gas-phase formation of Re(NH₂NH)F₅ and HF from ReF₆ and N₂H₄ by protonolysis | ωB97X-D3(BJ) | Re-F distance (reacting bond in the first reactant): 1.82 Å | Re-F Mayer bond order (reacting bond in the first reactant): 1.07 | Hirshfeld charge on the Re in the first reactant: 0.92 e | H-N distance (reacting bond in the second reactant): 1.02 Å | H-N Mayer bond order (reacting bond in the second reactant): 0.99
product adduct in the gas-phase ligand-exchange reaction of ReF₆ with TiCl₄ to give ReClF₅ and TiCl₃F, total electron spin 1/2 | ωB97X-D3(BJ) | Re-F distance (bond that the reaction breaks): 4.70 Å | Re-F Mayer bond order (bond that the reaction breaks): 0.00 | Ti-Cl distance (bond that the reaction breaks): 4.34 Å | Ti-Cl Mayer bond order (bond that the reaction breaks): 0.00 | Re-Cl distance (bond that the reaction forms): 2.23 Å | Re-Cl Mayer bond order (bond that the reaction forms): 1.24